First-principles data

RPBE//r²SCAN+rVV10 gives the reaction Cu* + Cl* + HCOOH(g) → Cu(HCOO)* + HCl(g) at a top Cu atom (originally bonded to 3 Cl) on CuCl(110) (1.60 nm² cell) (remark: not checked against measurements; the whole slab distorted, so it may not be the real surface) a ligand-uptake reaction energy of 1.02 eV.
rev-vdW-DF2//r²SCAN+rVV10 predicts that the reaction Hf(Me2amd)2* + F* + H(Me2amd)(g) → Hf(Me2amd)3* + HF(g) (Me2amd = N,N'-dimethylacetamidinate) at a top Hf atom (originally bonded to 6 F) on HfF4(-111) facet (1.78 nm² cell) (remark: not checked against measurements; a state may be metastable) has a ligand-uptake reaction energy of 1.24 eV.
r²SCAN+rVV10 predicts that the reaction GaBr2* + F* + SiBr4(g) → GaBr3* + SiFBr3(g) at a top Ga atom (originally bonded to 6 F) on sixfold-coordinated site on GaF3(01-12) (2.01 nm² cell) (remark: not checked against measurements; a state may be metastable) has a ligand-uptake reaction energy of 0.18 eV.
HSE06-D3(BJ)//r²SCAN+rVV10 predicts that the reaction Al(OiPr)2* + F* + iPrOH(g) → Al(OiPr)3* + HF(g) at a top Al atom (originally bonded to 5 F) on alpha-AlF3 (01-12), 5-fold coordinated site (1.92 nm² cell) (remark: not checked against measurements; a state may be metastable) has a ligand-uptake reaction energy of 0.74 eV.
r²SCAN+rVV10 gives the reaction Co(N2H4)* + N2H4(g) → Co(N2H4)2* at the added Co atom (originally bonded to 4 Cl) on CoCl2(10-14) + 1 CoCl2 unit (1.49 nm² cell) (remark: not checked against measurements) a ligand-uptake reaction energy of -1.60 eV.
RPBE//r²SCAN+rVV10 gives the reaction Hf(OCH3)2* + F* + Si(CH3)3(OCH3)(g) → Hf(OCH3)3* + SiF(CH3)3(g) at a top Hf atom (originally bonded to 6 F) on amorphous HfF4 (1.39 nm² cell) (remark: not checked against measurements; one site of one small amorphous model) a ligand-uptake reaction energy of -0.10 eV.
HSE06-D3(BJ)//r²SCAN+rVV10 predicts that the reaction AlCl3* + TMEDA(g) → AlCl3(TMEDA)* (TMEDA = tetramethylethylenediamine) at a top Al atom (originally bonded to 3 O) on pristine α-Al2O3(0001) (1.37 nm² cell) (remark: not checked against measurements; a state may be metastable) has a ligand-uptake reaction energy of 0.16 eV.
rev-vdW-DF2//r²SCAN+rVV10 predicts that the reaction Mg* + F* + CH3COOH(g) → Mg(CH3COO)* + HF(g) at a top Mg atom (originally bonded to 5 F) on MgF2(110) facet (1.58 nm² cell) (remark: not checked against measurements) has a ligand-uptake reaction energy of -0.37 eV.
rev-vdW-DF2//r²SCAN+rVV10 gives the reaction ZrI3* + F* + HI(g) → ZrI4* + HF(g) at a top Zr atom (originally bonded to 6 F) on amorphous-phase ZrF4 (1.39 nm² cell) (remark: not checked against measurements; one site of one small amorphous model) a ligand-uptake reaction energy of 0.39 eV.
r²SCAN+rVV10 gives the reaction Sc(Me2amd)* + F* + H(Me2amd)(g) → Sc(Me2amd)2* + HF(g) (Me2amd = N,N'-dimethylacetamidinate) at a top Sc atom (originally bonded to 6 F) on sixfold-coordinated site on ScF3(100) (1.62 nm² cell) (remark: not checked against measurements; a state may be metastable) a ligand-uptake reaction energy of 0.79 eV.
RPBE//r²SCAN+rVV10 gives the reaction Ti(OiPr)3* + iPrOH(g) → Ti(OiPr)4* + H* (on O) at a top Ti atom (originally bonded to 5 O) on clean rutile TiO2(110) surface (1.15 nm² cell) (remark: not checked against measurements; a state may be metastable; crowded by its periodic images; sensitive to the slab's thickness) a ligand-uptake reaction energy of 0.56 eV.
r²SCAN+rVV10 predicts that the reaction Cu(OH)* + Cl* + H2O(g) → Cu(OH)2* + HCl(g) at a top Cu atom (originally bonded to 4 Cl) on CuCl2(001) facet (1.67 nm² cell) (remark: not checked against measurements; a lower magnetic state may exist) has a ligand-uptake reaction energy of 0.47 eV.
HSE06-D3(BJ)//r²SCAN+rVV10 gives the reaction Zn(dmae)* + F* + Hdmae(g) → Zn(dmae)2* + HF(g) (dmae = 2-dimethylaminoethoxide) at a top Zn atom (originally bonded to 5 F) on ZnF2(110) facet (1.65 nm² cell) (remark: not checked against measurements; a state may be metastable) a ligand-uptake reaction energy of -0.51 eV.
RPBE//r²SCAN+rVV10 gives the reaction Fe* + Cl* + Hhfac(g) → Fe(hfac)* + HCl(g) at a top Fe atom (originally bonded to 5 Cl) on FeCl2(10-14) facet (1.50 nm² cell) (remark: not checked against measurements; its electronic state is in doubt) a ligand-uptake reaction energy of 0.86 eV.
RPBE//r²SCAN+rVV10 gives the reaction LaH* + Cl* + H2(g) → LaH2* + HCl(g) at a top La atom (originally bonded to 8 Cl) on LaCl3(10-10) (1.96 nm² cell) (remark: not checked against measurements) a ligand-uptake reaction energy of 1.67 eV.
r²SCAN+rVV10 predicts that the reaction Li* + F* + Htfac(g) → Li(tfac)* + HF(g) (tfac = trifluoroacetylacetonate) at a top Li atom (originally bonded to 5 F) on LiF(100) facet (1.18 nm² cell) (remark: not checked against measurements) has a ligand-uptake reaction energy of 0.88 eV.
r²SCAN+rVV10 gives the reaction GaCl3* + THF(g) → GaCl3(THF)* at a top Ga atom (originally bonded to 3 O) on bare β-Ga2O3(010) (1.37 nm² cell) (remark: not checked against measurements; a state may be metastable; the surface is metastable, as it has a lower form) a ligand-uptake reaction energy of -0.59 eV.
RPBE//r²SCAN+rVV10 predicts that the reaction Ga* + Cl* + C2H6(g) → Ga(C2H5)* + HCl(g) at a top Ga atom (originally bonded to 3 N and 2 Cl) on GaN(0001), with three Cl for every four top Ga atoms (1.05 nm² cell) (remark: not checked against measurements; the polar slab has an unscreened field) has a ligand-uptake reaction energy of 1.77 eV.
HSE06-D3(BJ)//r²SCAN+rVV10 predicts that the reaction Sn(Me2amd)2* + H(Me2amd)(g) → Sn(Me2amd)3* + H* (on O) (Me2amd = N,N'-dimethylacetamidinate) at a top Sn atom (originally bonded to 5 O) on clean rutile SnO2(110) surface (1.29 nm² cell) (remark: not checked against measurements; a state may be metastable; sensitive to the slab's thickness) has a ligand-uptake reaction energy of 0.12 eV.
RPBE//r²SCAN+rVV10 predicts that the reaction HfH* + F* + SiH4(g) → HfH2* + SiH3F(g) at a top Hf atom (originally bonded to 6 F) on amorphous HfOF2 (1.39 nm² cell) (remark: not checked against measurements; one site of one small amorphous model) has a ligand-uptake reaction energy of 0.80 eV.
rev-vdW-DF2//r²SCAN+rVV10 predicts that the reaction Zr* + F* + Hdmae(g) → Zr(dmae)* + HF(g) (dmae = 2-dimethylaminoethoxide) at a top Zr atom (originally bonded to 6 F; already out on the surface, 6.4 Å from its lattice site) on fluorinated (-111) surface of monoclinic ZrO2 with 18.0 F atoms per nm² (in a rebuilt form of the surface, 1.33 nm² cell) (remark: not checked against measurements; the surface has many rebuilt forms, and lower ones may exist; the surface is metastable, as it has a lower form) has a ligand-uptake reaction energy of -0.74 eV.
ωB97M-V//r²SCAN+rVV10 predicts that the reaction YCl3(THF)* + THF(g) → YCl3(THF)2* at a top Y atom (originally bonded to 5 O) on clean Y2O3(111), bixbyite (D5_3) structure (1.94 nm² cell) (remark: not checked against measurements; a state may be metastable) has a ligand-uptake reaction energy of -0.66 eV.
ωB97M-V//r²SCAN+rVV10 predicts that the reaction In* + F* + H2O(g) → In(OH)* + HF(g) at a top In atom (originally bonded to 3 O and 3 F) on surface-fluorinated bixbyite In2O3(111) (F coverage: 3.4 atoms/nm²) (1.78 nm² cell) (remark: not checked against measurements) has a ligand-uptake reaction energy of 0.12 eV.
rev-vdW-DF2//r²SCAN+rVV10 predicts that the reaction Pd* + Cl* + CH3OH(g) → Pd(OCH3)* + HCl(g) at a top Pd atom (originally bonded to 4 Cl) on α-PdCl2(110) (1.55 nm² cell) (remark: not checked against measurements) has a ligand-uptake reaction energy of 0.56 eV.